Computed values

outward migration of hydrogen at Ru(10-11), re-emergence of the weakest-bound H (15.1 nm⁻², 10/cell) from the most stable site up to 2.15 Å under the surface to the most stable surface site, other adatoms remaining on top, no tunneling; BEEF-vdW + harmonic transition-state theory on rescaled rev-vdW-DF2 geometries and vibrations (remark: not checked against measurements; the saddle leads to a state with another adatom moved); log₁₀ rate constant (s⁻¹) at 200 °C: 7.9; log₁₀ rate constant (s⁻¹) at 300 °C: 8.8; log₁₀ rate constant (s⁻¹) at 400 °C: 9.5
AlCl3/Al3Sc(111) (Al/Sc termination, acac precoverage 2.5 × 10¹⁴ cm⁻²), 2.03 nm² cell, acac: acetylacetonate; optB88-vdW//rev-vdW-DF2 (remark: the same calculation in rev-vdW-DF2 missed its lab check on clean surfaces; the layer rearranges into a higher form than its reference, and a lower one may exist); surface binding energy of the adsorbate, E<sub>b</sub> (negative if bound): -2.04 eV
hydroxylated hexagonal La<sub>2</sub>O<sub>3</sub>(0001) (10.0 OH/nm²), surface O atom (bonded to 3 La, and to In of the adsorbate; 0.8 Å below the adsorbate-free surface's top heavy atom) beside the adsorbed product of the step O-H* + InMe3 → O-InMe2* + CH4, 0.83 nm⁻² coverage; PBEsol ΔSCF on r²SCAN+rVV10 geometries (remark: its lab check passed, but had no case like this; one of several forms of this termination; the surface is metastable, as it has a lower form; the substrate's O line converged slowly; the product may have lower forms; a little less sure, as it converged slowly); O 1s core-level shift with respect to the substrate line: 0.50 eV
divanadium nitride (V<sub>2</sub>N) (P-31m, No. 162), C at a vacancy trap on the N sublattice, the lowest of the inequivalent N sites, C coordinated by 6 V, vacancy formation included, C supplied by CH<sub>4</sub> releasing H<sub>2</sub>, removed N to the pure element; PBEsol on rescaled r²SCAN geometries (remark: not checked against measurements); heat of solution without zero-point correction: 2.90 eV; ΔE<sub>sol</sub> (with r2SCAN ZPE correction): 2.37 eV
hydroxylated α-cristobalite SiO<sub>2</sub>(101) (4.9 OH/nm², single silanols), etch step (*NH)SiF2(CH3) + HF(g) + NH3(g) → *NH2 + NH3(g) + SiF3(CH3)(g) (HF breaking the last Si-N back bond, with NH3 as the proton's relay), A<sub>cell</sub> = 1.63 nm²; HSE06-D3(BJ)//r²SCAN+rVV10 with a CCSD(T) cluster correction (remark: r2SCAN+rVV10 missed its lab check on barriers; a better way to the gas may need less; a lower path may exist; a proton is already shared or passed in the adsorbed state); overall barrier height (greatest energy of any state above any preceding one, desorption steps included): 1.07 eV
neutral complex [Ru(C<sub>2</sub>H<sub>4</sub>NO<sub>2</sub>)<sub>2</sub>(OH)(H<sub>2</sub>O)] in water, octahedral, doublet, ligand bound by 2 amine N and 2 carboxyl O; ligand, in any protonation state: glycinate; ωB97M-V/SMD//B3LYP-D4 with no outer waters; highest occupied molecular orbital (HOMO) energy: -8.717 eV; orbital energy of the possibly diffuse LUMO: -0.146 eV; implicit-solvent free energy of solvation: -234.3 kJ mol⁻¹; net dipole moment: 17.08 D
clean InAs(110), In atom (in C2H6In; bonded to 2 C, and to As of the surface) of the adsorbed product of the step InMe3 → InMe2* + Me*, 0.64 nm⁻² coverage; PBEsol ΔSCF on r²SCAN+rVV10 geometries (remark: its lab check passed, but had no case like this; its calibration, in a metal, may not carry over; the product may have lower forms); binding energy E<sub>b</sub> of the indium 3d5/2 level with respect to the vacuum level of the surface without adsorbates (calibrated to one measured line): 449.49 eV
zinc blende ZnSe (F-43m, No. 216), complex formed by a lithium dopant on a zinc site and a lithium dopant on a zinc site, charge state 0; r2SCAN (remark: such values missed their lab check, which had only other elements); Zn 2p binding energy shift relative to defect-free bulk in the initial-state approximation (single atom 5.0 Å from the defect centre): -0.18 eV; Zn 2p binding energy shift relative to defect-free bulk in the initial-state approximation (single atom 5.1 Å from the defect centre): -0.18 eV; initial-state E<sub>B</sub>(defective) − E<sub>B</sub>(pristine) for Zn 2p, averaged over 2 atoms 5.2 Å from the defect center: -0.06 eV; Zn 2p binding energy shift relative to defect-free bulk in the initial-state approximation (single atom 5.9 Å from the defect centre): -0.14 eV; Zn 2p binding energy shift relative to defect-free bulk in the initial-state approximation (single atom 6.5 Å from the defect centre): 0.63 eV
the gas-phase insertion NbF5 + GeH2 → Nb(GeH2F)F4; r²SCAN-D4//ωB97X-D3(BJ) (remark: the same calculation in ωB97M-V missed its lab check on transition metals' reaction enthalpies; the bond is only partly broken in the product); Δ<sub>r</sub>H(298 K): -98.9 kJ mol⁻¹
the aqueous equilibrium [Pd(H2O)4]²⁺ + I⁻ ⇌ [PdI(H2O)3]⁺ + H2O; DLPNO-CCSD(T)/CBS//B3LYP-D4 plus ωB97M-V/SMD solvation with no outer waters (remark: the same calculation in ωB97M-V/SMD missed its lab check; the method's mean absolute error on like measurements is 9.5 log units); lg K for complex formation at 25 °C: 17.6
reaction Ir(EtCp)(cod)* → Ir(cyclo[C(CHCH3)CHCHCHCH])(cod)* + H* on Ir(211), cod: 1,5-cyclooctadiene; optB88-vdW//rev-vdW-DF2 (remark: the same calculation in rev-vdW-DF2 missed its lab check; an adsorbate's ring lies on the surface, and has nearly left its metal); E<sub>a</sub> from the adsorbed reactant: 0.81 eV
clean GaAs (110) facet, reaction Bi (adatom) + As (top layer) → Bi (top layer) + As (adatom) (incorporation of an adatom), in-plane supercell area 1.35 nm²; RPBE//r²SCAN+rVV10 (remark: not checked against measurements); ΔE of incorporation (negative = energetically favorable): 0.66 eV
Si (Fd-3m), Cd on Si's site at the 90° Shockley partial, Burgers vector 1/6⟨112⟩, line along ⟨110⟩, glide plane (111), core structure: glide set, with the double-period reconstruction, one defect per 15.4 Å of line; r2SCAN (remark: this method missed its lab check); binding energy to the dislocation (positive = attractive) for a mid-gap Fermi level, charge state 0 at the core and -1 in the bulk: 1.06 eV; defect–dislocation interaction energy at defect charge q = 0, with attraction counted as positive: 1.15 eV; defect–dislocation interaction energy at defect charge q = -1, with attraction counted as positive: 0.94 eV; defect–dislocation interaction energy at defect charge q = -2, with attraction counted as positive: 0.94 eV
ZrO<sub>2</sub> on SiO<sub>2</sub>/Si(001), Si atom (bonded to 4 Si at 2.37 to 2.40 Å; 6.7 Å from the defect's centre; 1.6 Å into the Si from the Si/SiO2 interface at the channel's upper face) at interstitial H (charge -1; 2.7 Å into the amorphous SiO2 from the SiO2/ZrO2 interface nearest the channel's upper face) in a stack; r²SCAN ΔSCF on HSE06 geometries (remark: atoms' shifts narrowly missed their lab check; one small model of the interface; the frozen core made Si's shifts 12% too large in test molecules); silicon 2p core-electron binding energy relative to its average inside the Si with the defect absent: -0.10 eV
substitutional fluorine impurity (F_O) in an amorphous oxide of In and Ga in the atomic ratio 1:5, O site, d(Ga–O) = 1.87, 1.89 Å and d(In–O) = 2.13 Å in the defect-free cell; HISS (remark: a learned potential made the glass; not checked against measurements; one site in one model); Fermi level, counted upwards from the conduction band minimum, at which the ion takes two electrons and parts into a neutral O vacancy and a distant ion (charge +1): 0.15 eV
amorphous phase of Al<sub>2</sub>SiO<sub>5</sub>, reaction Si-O + H2 → Si-H + H-O of one molecule with one Si-O bond, a single Si–O bond of 1.57 Å picked for a low-lying TS, where the attacked Si has 4 O neighbours and the leaving O has 1 Si and 1 Al, inclined at 147° to the bond, in the reacted structure; r²SCAN+rVV10 (remark: a learned potential made the glass; the attacked bond doesn't fully break); distance between the attacked Si and the leaving O: 1.74 Å; Si(attacked)–H(attacking, from the molecule) distance: 1.50 Å; distance between the attacking H of the molecule and the transferred H: 2.59 Å; separation between the departing oxygen and the hydrogen being transferred: 1.00 Å
reaction 1/4 ZrSi2(s) + SiH3Cl(g) → 3/2 Si(s) + 1/4 ZrCl4(g) + 3/2 H2(g); RPBE//rev-vdW-DF2 (remark: this method missed its lab check, putting depositions too far uphill); reaction energy (electronic): -0.22 eV; free energy change of the reaction at 200 °C, 1 bar of each gas: -0.58 eV; free energy change of the reaction at 300 °C, 1 bar of each gas: -0.64 eV; free energy change of the reaction at 400 °C, 1 bar of each gas: -0.71 eV
amorphous oxide of In and Zn in the atomic ratio 2:1, O atom (bonded to 3 In; 3.62 Å from the defect) at an O vacancy (charge +2; the missing O was bonded to 3 In; nearest metals In at 1.9 Å, In at 2.2 Å, In at 2.5 Å, In at 3.0 Å and In at 3.2 Å); HSE06 on r²SCAN geometries (remark: such values missed their lab check; a learned potential made the glass); ¹⁷O quadrupole coupling C_Q (eQV_zz/h): 5.67 MHz
hydroxylated α-Al<sub>2</sub>O<sub>3</sub>(0001) with 15.3 bridging OH per nm², reaction O-H* + O-W(NtBu)2(NMe2)* → (O)2W(NtBu)2* + HNMe2 (later ligand exchange; following O-H* + W(NtBu)2(NMe2)2 → O-W(NtBu)2(NMe2)* + HNMe2; the grafted W is bonded to one O and two OH of the surface), A<sub>cell</sub> = 1.37 nm²; RPBE//r²SCAN+rVV10 (remark: not checked against measurements; other bonds change too); reaction energy to the separated products: 0.27 eV; desorption energy of the gaseous byproduct: 0.23 eV
interstitial H near the interface of amorphous Al2O3 on monolayer MoS2, 0.4 Å into the monolayer MoS2 from interface 2, bonded to 1 S at charge +1, bonded to 1 S at charge -1; HSE06+D3(BJ) (remark: one site in one model; this method missed its lab check); 0/-1 trap level above the valence band edge of amorphous Al<sub>2</sub>O<sub>3</sub>: 2.93 eV; trap level (0/-1) below E<sub>C</sub> of a-Al<sub>2</sub>O<sub>3</sub>: 2.50 eV
aqueous cleavage of the Ge-Ge bond of Ge(OH)2-Ge on an edge of a ten-atom cage cut from germanium and capped with H, as on a (100) face (a cluster model of germanium) by F⁻, plus 3 explicit H2O, etchant conc. 1 M, proceeding associatively; ωB97M-V/SMD//B3LYP-D4 (remark: this method missed its lab check); ΔG of the product complex vs. separated reactants (25 °C): 59.0 kJ mol⁻¹
Ti on the Si site near the interface of SiO<sub>2</sub> on Si<sub>3</sub>N<sub>4</sub>, site with 1 N and 3 O neighbors in amorphous SiO<sub>2</sub>, 1.1 Å away from interface 2; TASK (remark: one site in one model; the same calculation in HSE06 missed its lab check); 0/-1 trap level above the valence band edge of amorphous Si<sub>3</sub>N<sub>4</sub>: 2.58 eV
Rh(hfac)(CO)2 adsorbed on Rh(111) precovered with 10.2 Si per nm², 1.57 nm² cell, hfac: hexafluoroacetylacetonate; rev-vdW-DF2 (remark: this method missed its lab check on clean surfaces; the surface itself rearranges; it binds differently on the clean surface); E<sub>ads</sub> − E<sub>ads</sub>(clean surface), positive if weaker: 0.40 eV
amorphous oxide of In and Ga in the atomic ratio 3:1, O vacancy holding one H (charge 0; as H on metal; the missing O was bonded to 2 In and 1 Ga; nearest metals In at 2.0 Å, Ga at 2.2 Å, Ga at 2.9 Å, In at 3.3 Å and In at 3.6 Å); LAK on r²SCAN geometries (remark: not checked against measurements; a learned potential made the glass; it may ionize in a larger cell; this form is never the stable one in HSE06); rms EPR linewidth ΔB<sub>rms</sub> (whole pattern, In, Ga and H hyperfine structure): 721.4 mT; overall ESR hyperfine broadening from In, Ga and H nuclei (standard deviation σ, single dominant nucleus excluded): 34.8 mT; effective fraction of the ~180-atom cell over which the spin is delocalised (participation ratio): 0.029